tetragonal GeO$_2$, Co$_{Ge}$ center, charge state -1 by DFT (r2SCAN) → Bader charge of O (mean over 6 atoms 1.9 Å from the defect's centre) -1.21 e, Bader charge of Ge (mean over 2 atoms 2.8 Å from the defect's centre) 2.58 e, Bader charge of O (mean over 4 atoms 3.4 Å from the defect's centre) -1.29 e, Bader charge of Ge (mean over 3 atoms 3.4 Å from the defect's centre) 2.58 e
wurtzite ZnO(10-10) face after fluorination to 11.9 F atoms per nm², surface O atom (bonded to O and 2 Zn; 2.2 Å below the adsorbate-free surface's top heavy atom; one of 2 alike) beside reacted F2 (split into 2 × F (on Zn)), surface coverage 0.75 nm⁻² by r2SCAN on r2SCAN+rVV10 geometries (remark: the surface is metastable, as it has a lower form; other products may be lower; less sure, as electrons probably drifted into a level that the hole pulls down) → Bader charge of O (with the core hole, counting its charge) -0.41 e
zircon-type HfO$_4$Si, nearest-neighbor H$_{i}$–V$_{O}$ pair, charge state -3 by DFT (r2SCAN) → Bader charge of O (one atom 2.6 Å from the defect's centre, the higher in value of 2 sorts there) -1.42 e, Bader charge of O (one atom 2.7 Å from the defect's centre) -1.49 e, Bader charge of O (mean over 2 atoms 2.9 Å from the defect's centre) -1.50 e, Bader charge of Si (one atom 3.0 Å from the defect's centre) 3.18 e, Bader charge of O (one atom 3.1 Å from the defect's centre) -1.43 e, Bader charge of O (mean over 2 atoms 3.3 Å from the defect's centre) -1.50 e
(-111)-oriented monoclinic ZrO$_2$ after surface hydroxylation (4.5 × 10¹⁴ OH/cm² in bridging sites), surface O atom (bonded to 3 Zr, and to Si of the adsorbate; 0.8 Å below the adsorbate-free surface's top heavy atom) beside intact adsorbed SiH3(NiPr2), surface coverage 0.75 nm⁻² by r2SCAN on r2SCAN+rVV10 geometries (remark: a bond of the surface opens) → Bader charge of O (ground state) -1.47 e, Bader charge of O (with the core hole, counting its charge) -0.90 e
hydroxylated anatase TiO2(001), with 4.7 terminal OH per nm², surface O atom (bonded to H and Ti, and to Ti of the adsorbate; 0.4 Å above the adsorbate-free surface's top heavy atom) beside the adsorbed product of the step O-H* + Ti(OMe)4 → O-Ti(OMe)3* + MeOH, coverage 0.78 per nm² by r2SCAN on r2SCAN+rVV10 geometries (remark: the real surface's full reconstruction is left out; the product may have lower forms) → Bader charge of O (ground state) -1.27 e, Bader charge of O (with the core hole, counting its charge) -0.79 e
α-Al$_2$O$_3$ (R-3c, No. 167), nearest-neighbor Zr$_{Al}$–Hf$_{Al}$ pair, charge state 0 by DFT (r2SCAN) → Bader charge of O (mean over 3 atoms 1.7 Å from the defect's centre) -1.54 e, Bader charge of O (mean over 6 atoms 2.9 Å from the defect's centre) -1.59 e, Bader charge of Al (mean over 5 atoms 3.0 Å from the defect's centre) 2.51 e, Bader charge of O (mean over 2 atoms 4.6 Å from the defect's centre) -1.68 e, Bader charge of O (mean over 3 atoms 5.9 Å from the defect's centre) -1.67 e
bare Ge(100) slab with p(2×2) dimer buckling, O atom (bonded to C; one of 2 alike) of intact adsorbed CoCp(CO)2, surface coverage 0.78 nm⁻² by r2SCAN on r2SCAN+rVV10 geometries → Bader charge of O (ground state) -1.14 e
ordered Hf$_{0.5}$Zr$_{0.5}$O$_2$ (Pc, No. 7), nearest-neighbor Ti$_{Hf}$–La$_{Zr}$ pair, polar orthorhombic phase, Hf and Zr in alternate (001) planes, charge -1, atom: O with 2 Hf at 2.10 to 2.23 Å, 1 Zr at 2.17 Å and 1 La at 2.44 Å, 2.4 Å from the defect by DFT (r2SCAN) → Bader charge of O (ground state) -1.34 e, change in the Bader charge of O (from the perfect crystal) 0.00 e
monoclinic HfO2 (P21/c), Ba on Hf's site next to a vacancy of O, charge 0, on the O site with 3 Hf at 2.04 to 2.14 Å by DFT (r2SCAN) → Bader charge of O (one atom 3.7 Å from the defect's centre) -1.30 e, Bader charge of O (one atom 3.8 Å from the defect's centre) -1.36 e, Bader charge of O (one atom 4.8 Å from the defect's centre) -1.33 e
α-cristobalite SiO$_2$(101) slab with single (Q3) silanols at a coverage of 4.9 nm⁻², surface O atom (bonded to Si, and to La of the adsorbate; level with the adsorbate-free surface's top heavy atom) beside the adsorbed product of the step O-La(C5H5)2* + O3 → O-La(C5H5)(C5H5O3)* (earlier: LaCp3 binds at O-H and loses Cp as CpH), surface coverage 0.61 nm⁻² by r2SCAN on r2SCAN+rVV10 geometries (remark: the product may have lower forms) → Bader charge of O (ground state) -1.50 e, Bader charge of O (with the core hole, counting its charge) -0.85 e
amorphous Ta2O5 with 4.7 OH per nm², surface O atom (bonded to 2 Ta, and to Ti of the adsorbate; 1.7 Å below the adsorbate-free surface's top heavy atom; one of 2 alike) beside the adsorbed product of the step O-H* + TiCl4 → O-TiCl3* + HCl, coverage 0.79 per nm² by r2SCAN on r2SCAN+rVV10 geometries (remark: one small patch, and a learned potential made the glass; the surface is metastable, as it has a lower form; the product may have lower forms) → Bader charge of O (ground state) -1.22 e, Bader charge of O (with the core hole, counting its charge) -0.78 e, range of the initial-state O 1s shifts over the like atoms (highest less lowest) 0.24 eV
rock salt MgO, nearest-neighbor H$_{i}$–Ga$_{Mg}$ pair, charge state -2 by DFT (r2SCAN) → Bader charge of O (mean over 3 atoms 2.1 Å from the defect's centre) -1.62 e, Bader charge of Mg (mean over 3 atoms 2.2 Å from the defect's centre) 1.68 e, Bader charge of O (one atom 2.9 Å from the defect's centre) -1.66 e, Bader charge of O (mean over 3 atoms 3.0 Å from the defect's centre) -1.65 e, Bader charge of Mg (mean over 4 atoms 3.1 Å from the defect's centre) 1.67 e, Bader charge of Mg (one atom 4.9 Å from the defect's centre) 1.66 e
amorphous Al$_2$O$_3$ capacitor with W(110) electrodes and 6.2 excess O atoms per nm², O atom (bonded to 1 Si at 1.61 Å and 2 Al at 1.83 to 1.97 Å; bonded to the added Si; 3.8 Å into the amorphous Al2O3 from the electrode's outer plane) at Si on Al's site (3.1 Å into the amorphous Al2O3 from the electrode's outer plane) in a stack by DFT (r2SCAN) (remark: one small model of the interface; the stack has a lower, rebuilt form; includes a wider rearrangement of the stack) → Bader charge of O (ground state) -1.72 e, gain of electrons on the atom with a core hole (in the bands within about 1 eV of the Fermi level) 0.00
beta-Ga$_2$O$_3$, nearest-neighbor Zn$_{Ga}$–Hf$_{Ga}$ pair, charge state 0, at the Ga site coordinated by 6 O at 1.94–2.07 Å by DFT (r2SCAN) → Bader charge of O (one atom 1.3 Å from the defect's centre) -1.29 e, Bader charge of O (one atom 1.6 Å from the defect's centre) -1.32 e, Bader charge of O (one atom 2.4 Å from the defect's centre) -1.29 e, Bader charge of O (one atom 2.5 Å from the defect's centre) -1.30 e, Bader charge of O (one atom 2.6 Å from the defect's centre) -1.31 e, Bader charge of O (one atom 2.7 Å from the defect's centre) -1.34 e
bare Ni(111) surface, O atom (in C5MoO5; bonded to C; one of 2 alike) of reacted Mo(CO)6 (split into C5MoO5 (on Ni) and CO (on Ni)), surface coverage 1.20 nm⁻² by r2SCAN on r2SCAN+rVV10 geometries (remark: other products may be lower) → Bader charge of O (ground state) -1.11 e
sinoite (N$_2$OSi$_2$), vanadium substituting for Si, charge +1, atom: O with 1 Si at 1.65 Å and 1 V at 1.73 Å, 1.7 Å from the defect by DFT (r2SCAN) → Bader charge of O (ground state) -1.28 e, change in the Bader charge of O (from the perfect crystal) 0.36 e